barium yttrium indium selenide Ba2YInSe5 (#36), p-type carriers / r2SCAN + SOC / Seebeck coefficient at 900 K (doping 1e+18 per cm³) 674 μV/K / Seebeck coefficient at 900 K (doping 1e+19 per cm³) 477 μV/K / Seebeck coefficient at 900 K (doping 1e+20 per cm³) 284 μV/K / Seebeck coefficient at 900 K (doping 1e+21 per cm³) 116 μV/K